Computed values

* orthorhombic Hf0.5Zr0.5O2 between W(001) electrodes with 6.0 more O per nm², W atom (bonded to 1 O at 2.09 Å and 10 W at 2.73 to 3.23 Å; bonded to the added O; 3.1 Å into the electrode from the electrode's outer plane that the polarization points towards) at interstitial O (3.0 Å into the electrode from the electrode's outer plane that the polarization points towards) in a stack: r²SCAN (remark: one small model of the interface; the stack has a lower, rebuilt form) net atomic charge of W from Bader analysis of the ground state 0.24 e
* reaction Mo(N(CH3)2)4* → Mo(CH3NCH2)(N(CH3)2)3* + H* on Si-terminated tetragonal MoSi2(112): harmonic transition-state theory on rev-vdW-DF2 (remark: this method missed its lab check on barriers) log10 of the forward rate constant in s⁻¹ at 200 °C 1.5, log10 of the forward rate constant in s⁻¹ at 300 °C 3.5, log10 of the forward rate constant in s⁻¹ at 400 °C 5.0, log10 of the reverse reaction rate per site in s⁻¹ at unit coverages and 300 °C -9.0, log10 of the reactive sticking probability at 300 °C -2.0
* amorphous HfO2 surface bearing 6.7 OH groups per nm², reaction C3H9Si* + H2O → C3H10OSi + H* at a full inhibitor layer of hexamethyldisilazane (bound by SiMe3(NHSiMe3) + H* → SiC3H9* + SiC3H11N; 2.5 per nm²), 10 Pa gas pressure, 1.19 nm² cell: transition-state theory on ωB97M-V//r2SCAN+rVV10 (remark: r2SCAN+rVV10 missed its lab check on layers' densities and losses; one patch of a glass that a learned potential made; with estimated vibrations) log10(k/s⁻¹) from the adsorbed state at 250 °C -8.1
* low-density a-InGaZnO4 (ρ = 5.24 g/cm³), Zn atom (bonded to 3 O; to 4 O without the defect; 3.09 Å from the defect) at an O vacancy (charge +2; the missing O was bonded to 1 In, 1 Ga and 1 Zn; nearest metals In at 1.8 Å, Zn at 2.1 Å, Ga at 2.5 Å, Zn at 2.8 Å and Zn at 3.1 Å): r²SCAN (remark: such values missed their lab check; a learned potential made the glass; includes a lasting rearrangement of the glass) ⁶⁷Zn NMR quadrupolar coupling parameter C_Q 47.6 MHz, electric-field-gradient (EFG) asymmetry η 0.23
* first transition state in the aqueous cleavage of the Si-Si bond of Si(SiH3)(OH)2-SiH3 (a cluster model of silicon) by water (helped by HF), 3 further explicit waters, etchant at 1 mol/L, direct path with no adduct; at this point: Si-O forms, Si-Si breaks and H transfer: B3LYP-D4/C-PCM Si(central)–Si(leaving) bond length 3.157 Å, magnitude of the imaginary frequency ν‡ 69 cm-1, Si···O distance for the bond being formed 1.704 Å, ∠(incoming group···central atom–leaving group) 177 deg
* Al(CH3CH(CH2)CH3)3Cl* + ScCl2* → Al(CH3CH(CH2)CH3)2Cl* + Sc(CH3CH(CH2)CH3)Cl2* on the Al/Sc-terminated Al3Sc(111) surface: rev-vdW-DF2 (remark: the saddle is only one stage's, and another may be higher; DFT didn't follow the whole path) d(Al–C) at the transition state for the bond being cleaved 2.70 Å, d_TS(C-Sc), forming bond 2.43 Å, transition-state imaginary-mode wavenumber with immobile slab atoms, sign dropped 54 cm-1, q_ads(TS), net Bader charge -0.73 e, ZPE difference between transition state and initial state -0.02 eV
* surface step AlH(CH3)2* + RhCl3* → AlH(CH3)2Cl* + RhCl2* on the Al/Rh-terminated (110) face of RhAl: harmonic transition-state theory on r2SCAN+rVV10//rev-vdW-DF2 (remark: the same calculation in rev-vdW-DF2 missed its lab check on barriers; a bond is so stretched that an adsorbate may be little more than its pieces; the saddle is only one stage's, and another may be higher; DFT didn't follow the whole path) log10 of the forward reaction rate per site in s⁻¹ at unit coverages and 200 °C 9.4, log10 of the forward reaction rate per site in s⁻¹ at unit coverages and 300 °C 9.9, log10 of the forward reaction rate per site in s⁻¹ at unit coverages and 400 °C 10.2, log10 of the reverse reaction rate per site in s⁻¹ at unit coverages and 300 °C 2.7
* HF2⁻-mediated Ge–O bond scission in the GeO2 model cluster Ge(OH)F2-OGe(OH)3 in water, extra explicit waters: 3, etchant: 1 M, mechanism: associative: ωB97M-V/C-PCM//B3LYP-D4 (remark: this method missed its lab check; the change with temperature is unreliable) log10 of the per-bond transition state theory rate in s⁻¹ at 80 °C in 1 M etchant 7.4
* LuRu3B2 in P6/mmm, r2SCAN structure: r²SCAN average carrier speed at the Fermi level 4.64 ×10⁵ m/s
* cubic CoSi in P2_13, Mg replacing Si (Mg_{Si}): r2SCAN + defect scattering theory (remark: not checked against measurements; only the initial slope, as a whole at.% may add far less; may not be converged with the cell's size) specific residual resistivity (dilute limit) 310 μΩ cm per at.%
* H2 adsorbed on hydroxylated monoclinic ZrO2(-111), with 4.5 bridging OH per nm², coverage 0.75 per nm², intact: rev-vdW-DF2//r2SCAN+rVV10 (remark: not checked against measurements) electronic adsorption energy ΔE_ads, exothermic negative -0.14 eV
* O substituting for Te beside an empty Te site in the other Te sublayer of an unsupported 2H-MoTe2 monolayer: HSE06 (remark: a charge is only barely stable; such values missed their lab check) (2+/+) CTL above the VBM -0.30 eV, (2+/+) CTL below the CBM 1.87 eV, (+2/+1) charge transition level relative to the vacuum level -5.52 eV, (+/0) CTL above the VBM 0.05 eV, (+/0) CTL below the CBM 1.52 eV, (+1/0) charge transition level relative to the vacuum level -5.17 eV